Computed values

thorium oxyselenide (ThOSe) in P4/nmm, tetragonal by SevenNet-l3i5 (machine-learned potential) => incompressibility 113 GPa
MnAg₂LuO₄ in C2/m, monoclinic by GGA-PBE => volume per atom 14.1 A^3/atom
Al₃Ga₃As₅Sb in P3m1, trigonal by GFN1-xTB (tight binding) (remark: without LO-TO splitting) => top zone-centre optical mode 350 1/cm
TiZrCl₈ in P2, monoclinic, +1.5% (001) biaxial strain by PBE+D3(BJ) => volume per atom 26.8 A^3/atom
Ge₈SSe₇ in Pm, monoclinic, -3% (001) biaxial strain by HSE06@PBE (remark: doubtful: the step to a band edge, which was taken from another method's bands, may not hold here) => theoretical minimum vertical band gap 0.451 eV
Zr₂SeTe₃ in P3m1, trigonal by rVV10 => C33 39.46 GPa, C44 5.49 GPa, ν_H 0.323
Ru2RhAgAl4 in R-3m by GGA-PBE => heat of formation -0.62 eV/atom
L10 PtCo, non-spin-polarized by LDA => mean density of states in a window of roughly ±0.4 eV centred on E_F 2.205 states/eV per atom